Simulation summary

| Compound | System | Functional | Remark | Initial-state O 1s binding-energy shift (relative to its element's mean in the defect-free film) [eV] | Initial-state O 1s binding-energy shift (relative to the same atom without the defect) [eV] |
|---|---|---|---|---|---|
| amorphous InGaZnO4 of low density (5.53 g/cm³) | O atom (neighbours Ga at 1.88 Å (which has 4 O), Ga at 1.91 Å (4 O), Zn at 2.06 Å (4 O), Zn at 2.40 Å (4 O); 2.29 Å from the defect) at an O vacancy (charge 0; the missing O was bonded to 1 In, 1 Ga and 1 Zn; nearest metals Zn at 2.2 Å, In at 2.2 Å, Ga at 2.6 Å, Zn at 3.2 Å and Zn at 3.3 Å) | DFT (r2SCAN) | not checked against measurements; a learned potential made the glass; it may ionize in a larger cell; with the core hole its sign may differ | 1.40 | 0.87 |